DFT results

Compound & System & Method & Remark & Result \\
\hline
oxygen interstitial close to the amorphous SiO2/amorphous InGaZnO4 interface & a-InGaZnO4, distance to interface 2: 6.2 Å, bonded neighbors at q = +2: 1 In, 1 O, 1 Zn, at q = -2: 2 Ga, 1 In, 1 Zn & HISS & one site in one model; a metastable level in HSE06; the glass itself may hold the carrier; the defect moves or rebonds away from this site; the same calculation in HSE06 missed its lab check & Et − Ev (0/-1), a-InGaZnO4 3.07 eV \\
oxygen vacancy near the a-Al2O3/a-InGaZnO4 interface & layer: amorphous Al2O3, distance from interface 1: 5.1 Å, bonded atoms: 4 Al & HISS & one site in one model; one charge is only metastable; the same calculation in HSE06 missed its lab check & Et − Ev (+1/0), a-InGaZnO4 4.06 eV \\
hydrogen interstitial close to the amorphous HfO2/amorphous InGaZnO4 interface & 1.9 Å from interface 1 in a-InGaZnO4, bonded to 1 O for q = +1 and to 1 O for q = -1 & HISS & one site in one model; one charge is only metastable; the glass itself may hold the carrier; the H stays a proton, with its electrons on the stack's own atoms; a charge may be bound only by the small cell; the same calculation in HSE06 missed its lab check & Et − Ev (0/-1), a-InGaZnO4 3.58 eV \\